First-principles data

Crystal; Symmetry; Case; Functional; Remark; Result
pseudomorphic V on Mo(110); -; -; RPBE; the same calculation in r2SCAN+rVV10 missed its lab check on wetting; "differential formation energy per atom of monolayer 1, unstrained bulk metal reference (wetting if negative) -0.18 eV; formation energy per atom of monolayer 2 relative to the unstrained bulk metal -0.09 eV; formation energy per atom of monolayer 3 relative to the unstrained bulk metal -0.03 eV; excess surface energy of the monolayer-covered substrate over the bare substrate, bulk-metal reference -0.40 J/m2; monolayer binding energy per adatom, relative to atoms in vacuum, for the first ML (> 0 if bound) 5.01 eV; energy per film atom to move the first monolayer from on top of the substrate to just below its top layer -0.16 eV"
MoO(OH)Cl₂* + H* → MoOCl₂* + H₂O* on the Mo/N-terminated β-Mo₂N(001) surface; -; -; harmonic transition-state theory on r2SCAN+rVV10//rev-vdW-DF2; the same calculation in rev-vdW-DF2 missed its lab check on barriers; "log10(kf/s⁻¹) at 200 °C, per site at unit coverages -7.7; log10(kf/s⁻¹) at 300 °C, per site at unit coverages -3.9; log10(kf/s⁻¹) at 400 °C, per site at unit coverages -1.2; 300 °C reverse rate constant per site at unit coverages, log10(k/s⁻¹) 9.7"
Br + Br system (two neutral atoms in free space); -; lowest state found, E_int/Vnn, with Vnn the nuclear repulsion energy; scalar-relativistic r2SCAN; not checked against measurements; screening function φ(2.2 Å) -0.000277
Si + Mn system (two neutral atoms in free space); -; lowest state found, E(AB) − E(A) − E(B); scalar-relativistic PBE0; not checked against measurements; "interatomic potential at 0.45 Å 976.5 eV; interatomic potential at 0.5 Å 723.7 eV; interatomic potential at 0.6 Å 424.9 eV; interatomic potential at 0.7 Å 265.0 eV; interatomic potential at 0.8 Å 163.4 eV; interatomic potential at 0.9 Å 98.79 eV"
bare Ru(0001) surface; -; "pentakis(dimethylamido)tantalum adsorbed on a full inhibitor layer of aniline (bound by aniline → C6H6N* + ½ H2; 1.9 per nm²), less one molecule per cell,, cell footprint 1.57 nm²"; r2SCAN+rVV10; -; "minimum H(molecule)–Ru(surface) distance 2.16 angstrom; h(Ta) of the precursor above the uppermost heavy atom of the unperturbed layer 2.7 angstrom; Bader charge of the adsorbate 0.00 e"
Pca2₁ Hf₀.₅Zr₀.₅O₂ with 12.5% In on cation sites, compensated by vacancies on 3.12% of O sites; -; fully relaxed, single Hf₁₄Zr₁₄In₄O₆₂ SQS; DFT-HSE06; not checked against measurements; "Hill-averaged bulk modulus 188 GPa; Hill average of the shear modulus, μH 85 GPa"
gaseous OsS⁻; -; quartet, anion of: osmium monosulfide; ωB97X-D3(BJ); -; "stockholder (Hirshfeld) charge on Os -0.48 e; stockholder (Hirshfeld) charge on S -0.52 e; Hirshfeld atomic spin population of osmium 2.59; Hirshfeld atomic spin population of sulfur 0.41"
an extra Sn atom in organosilicate glass (SiCOH) with CH2 as a quarter of its bridges; -; charge +1, Fermi level at mid-gap, mean over cells' lowest sites; PBEsol on r2SCAN geometries; "not checked against measurements; the glass is a bond-switching model"; "incorporation energy with respect to bulk Sn 2.78 eV; solution energy relative to an isolated Sn atom -0.79 eV"
splitting of a free ReOF₃ molecule into neutral ReF₃ and O fragments; -; -; B2GP-PLYP-D3(BJ)//ωB97X-D3(BJ); not checked against measurements; bond dissociation energy D_0 6.35 eV
gas-phase reaction SnCl(OiPr)3 → Sn(OiPr)3 + Cl; -; -; ωB97M(2)//PBE0-D3(BJ); -; BDE_298 373.9 kJ/mol
α-quartz SiO2; P3221; N on O's site next to interstitial Na, charge +1, C1 symmetry, local vibrational mode: the highest of 2, an asymmetric Si-N-Si stretch, in a phonon gap; DFT-r2SCAN; -; "fractional contribution of the defect's nitrogen atom to the kinetic energy of the mode 0.34; kinetic energy distribution (KED) fraction for one oxygen atom in the vicinity of the defect 0.30; fraction of the mode's kinetic energy on a Si atom 1.72 Å from the defect's N atom 0.05; fraction of the mode's kinetic energy on a Si atom 1.73 Å from the defect's N atom 0.04; polar angle θ of the displacement relative to c (defect N) 57 degrees"
amorphous phase of In-Ga-Zn-O with 1:3:2 cation stoichiometry; -; "In atom (bonded to 4 O; to 5 O without the defect; 3.12 Å from the defect) at an O vacancy holding two H (charge +2; as one H on metal and a hydroxyl; the missing O was bonded to 2 Ga and 1 Zn; nearest metals Ga at 1.9 Å, Ga at 2.0 Å, Zn at 2.9 Å, Ga at 3.3 Å and Ga at 3.3 Å)"; LAK on r2SCAN geometries; "such values missed their lab check, which had only other elements; a learned potential made the glass"; ¹¹⁵In NQCC (C_Q) 234 MHz
gas-phase dissociative ionization e⁻ + Ru(MeCp) → Ru⁺ + MeCp + 2 e⁻; -; -; B2GP-PLYP-D3(BJ)//ωB97X-D3(BJ); "not checked against measurements; an atom's spin-orbit lowering may be too small"; thermochemical onset at 0 K 10.57 eV
amorphous In-Ga-Zn oxide (In:Ga:Zn = 3:1:1); -; "O atom (bonded to 2 In, 1 Ga and 1 Zn; 3.55 Å from the defect) at an O vacancy holding one H (charge +1; as H on metal; the missing O was bonded to 3 In; nearest metals In at 2.1 Å, In at 2.1 Å, In at 2.1 Å, Ga at 3.5 Å and In at 3.8 Å)"; DFT-r2SCAN; "such values missed their lab check; a learned potential made the glass"; "NQCC C_Q for ¹⁷O 2.67 MHz; asymmetry parameter η of the electric field gradient tensor 0.41"
initially bare monoclinic ZrO2(-111), after replacing 10.5 O per nm² by S; -; 1.33 nm² cell; rev-vdW-DF2//r2SCAN+rVV10; a rebuilt layer, which a real surface needn't reach; shift of the vacuum level from the unmodified surface, relative to the potential deep in the slab 1.11 eV
diamond cubic Si; Fd-3m; Au on Si's site, charge +1, spin 1, about Cs symmetry, nucleus: Si with 4 Si at 2.35 to 2.36 Å, 5.91 Å from the atom with the most spin, mean of 3 alike; DFT-HSE06; "the ground state is unsure; the isotropic part lacks core polarization"; "A_iso(²⁹Si) -7.94 MHz; ²⁹Si anisotropic hyperfine parameter b (with A∥ = a + 2b) -2.31 MHz"
interstitial oxygen in amorphous indium zinc oxide (In:Zn = 1:5); -; at a site where it rests at charge 0 as a peroxide ion, with O bonded to Zn at 1.96 Å, Zn at 2.01 Å, Zn at 2.17 Å, and O bonded to Zn at 2.05 Å, In at 2.20 Å; HSE06 (relaxed in HSE06); "a learned potential made the glass; not checked against measurements, and a related check on crystals missed; one site in one model; a lower form of another sort isn't counted"; effective U of the defect -0.84 eV
the aqueous cleavage of the Si-O bond of Si(OSiH3)2(OH)-OSiH3 (a cluster model of SiO2) by water (helped by NH4⁺); -; 3 further explicit waters, etchant at 1 mol/L, associative path; r2SCAN-D4/SMD//B3LYP-D4; "this method missed its lab check; in ωB97M-V/SMD it lies below a neighboring minimum, so is no barrier from that side"; "free energy of activation from the separated reactants to the first transition state at 25 °C (Si–O bond formation with 2 hydrogen transfers) 70.5 kJ/mol; ΔG‡(TS2, H transfer) measured from the separated reactants at 25 °C 70.0 kJ/mol; free energy of the third transition state (Si-O bond breaking) with respect to the isolated reactants at 25 °C 74.0 kJ/mol"
monoclinic HfO₂; P2₁/c, #14; oxygen-site arsenic, O site with 3 Hf ligands, mean bond length 2.08 Å, net spin moment 0 μB when the charge is +3 and 1 μB when it is +2, metastable geometry at charge +3; DFT-HSE06; "it has rearranged away from the named sites; one charge is never the lowest (negative U)"; "configuration coordinate displacement ΔQ for the +3/+2 transition 5.75 amu^½ Å; largest atomic displacement between the +3 and +2 charge states 0.49 angstrom"
gaseous ZrCl2(OMe)⁻; -; singlet, anion of: dichloro(methoxo)zirconium; ωB97X-D3(BJ); -; "centre-to-ligand Zr–Cl distance 2.414 angstrom; distance between Zr and O 1.924 angstrom; θ_Cl-Zr-Cl 126 degrees; Cl-Zr-O bond angle 117 degrees"
amorphous In-Ga-Zn oxide (In:Ga:Zn = 10:1:1); -; "In atom (bonded to 5 O and 1 H; to 6 O without the defect; 2.20 Å from the defect) at interstitial H (charge -1; as H on metal; nearest metals In at 1.7 Å, In at 2.2 Å, Zn at 2.3 Å, Zn at 3.4 Å and In at 3.5 Å)"; DFT-r2SCAN; "not checked against measurements; a learned potential made the glass; usually not the lowest form at this charge; includes a lasting rearrangement of the glass; without the cell's charged background, about 0.2 eV higher per unit of positive charge; with the core hole its sign may differ"; "initial-state In 1s core-level binding energy shift relative to the In average in the defect-free film 0.66 eV; initial-state ΔBE(In 1s) vs. the same atom without the defect 0.28 eV"
zinc-blende AlP; F-43m, #216; aluminum-site magnesium, -1 charge state, 1 × 10²⁰ defects per cm³, excluding phonon scattering by free carriers; r2SCAN + T-matrix and Boltzmann transport; "this method missed its lab check on dopants that give free carriers; the defect's scattering is probably a little low"; "average rate of phonon scattering by defects at 1 THz from bond-stiffness changes alone 0.043 ns⁻¹; average rate of phonon scattering by defects at 1.5 THz from bond-stiffness changes alone 0.24 ns⁻¹; average rate of phonon scattering by defects at 2 THz from bond-stiffness changes alone 0.95 ns⁻¹; average rate of phonon scattering by defects at 3 THz from bond-stiffness changes alone 20 ns⁻¹; average rate of phonon scattering by defects at 4 THz from bond-stiffness changes alone 78 ns⁻¹; average rate of phonon scattering by defects at 6 THz from bond-stiffness changes alone 42 ns⁻¹"
hexagonal wurtzite Al₀.₇₅Sc₀.₂₅N with a cation-site Mg fraction of 4.17% and an anion-site O fraction of 4.17%; -; fully relaxed, single Al₃₄Sc₁₂Mg₂N₄₆O₂ SQS; DFT-PBEsol; not checked against measurements; "lattice constant a 3.234 angstrom; unit-cell edge c 4.996 angstrom"
pristine Ir(111); -; "B atom (in C2H6B; bonded to 2 C, and to 3 Ir of the surface) of reacted BMe3 (split into C2H6B (on Ir) and CH3 (on Ir)), at a coverage of 0.98/nm²"; r2SCAN on r2SCAN+rVV10 geometries; other products may be lower; "Bader charge on B in the ground state 1.36 e; Q_Bader of B (final state, incl. core-hole charge) -0.13 e; number of electrons gained by the adsorbate on core-hole formation from Bader analysis, which overestimates the charge transfer 1.30"
Hf₀.₅Zr₀.₅O₂:Ti (6.25 cat%) in the monoclinic P21/c phase; -; epitaxially strained to the (111) plane of the polar phase at 0% biaxial strain, in its own lowest-energy orientation, single Hf₁₅Zr₁₅Ti₂O₆₄ SQS; HSE06 on r2SCAN+rVV10 geometries; "not checked against measurements; the monoclinic phase is strongly distorted"; calculated energy gap (counting any defect levels) 5.01 eV
atomic O adsorbed on bare anatase TiO2(001); -; surface coverage 0.78 /nm²; rev-vdW-DF2//r2SCAN+rVV10; "not checked against measurements; the real surface's reconstruction is left out; a bond of the surface opens"; "electronic adsorption energy ΔE_ads, exothermic negative -3.28 eV; Ead referenced to 0.5 O₂ -0.20 eV"
formation of MoO₂Cl* and HCl* from MoO₂Cl₂* and H* on Si-terminated MoSi₂(10-11) (hexagonal phase); -; -; rev-vdW-DF2; this method puts whole depositions too far uphill; reaction energy for separately adsorbed reactants and products 1.02 eV
interstitial O in amorphous InGaZnO4 of low density (5.24 g/cm³); -; at a site where it rests at charge 0 as a peroxide ion, with O bonded to Ga at 1.93 Å, Zn at 2.25 Å, In at 2.48 Å, and O bonded to Zn at 2.11 Å, In at 2.15 Å, Zn at 2.38 Å, Fermi level at the conduction band minimum, against ½O2; DFT-r2SCAN; "a learned potential made the glass; not checked against measurements, and a related check on crystals missed; a single hole may be bound too weakly; one site in one model; a lower form of another sort isn't counted"; formation energy of the defect in the -1 charge state -0.28 eV
gaseous WCl4Br; -; name: bromotetrachlorotungsten; ωB97M-V//ωB97X-D3(BJ); -; "weight of W-centered 5d orbitals in the vertical-ionization hole orbital 62 %; weight of Cl-centered 3p orbitals in the vertical-ionization hole orbital 26 %; weight of Br-centered 4p orbitals in the vertical-ionization hole orbital 9 %; r_rms (ionized orbital, vertical ionization) 1.8 angstrom"
tetragonal (P42/nmc) Hf0.5Zr0.5O2 with Sc on 18.8% of the cation sites and compensating vacancies on 4.69% of the O sites; -; stress-free, one quasi-random Hf13Zr13Sc6O61 cell; DFT (LDA); "not checked against measurements; nearer to cubic than to tetragonal"; calculated energy gap (counting any defect levels) 3.94 eV
additional aluminum atom in the amorphous Ru₇₂B₂₈ matrix; -; inserted into the largest voids, then relaxed, average over sites; PBEsol on r2SCAN geometries; "the same calculation in r2SCAN missed its lab check; a learned potential made the glass; other atoms move most in some hops; single hops understate the barrier to diffusion"; smallest single-jump activation barrier 2.15 eV
cubic GaP; -; phosphorus-site carbon, -1 charge state, 1 × 10²⁰ defects per cm³, excluding phonon scattering by free carriers; PBEsol (partly with r2SCAN force constants) + T-matrix and Boltzmann transport; "the same calculation in r2SCAN missed its lab check on dopants that give free carriers; the defect's scattering is probably a little low"; κ_lat at room temperature with the defect modeled as a pure force-constant perturbation 71.2 W/m-K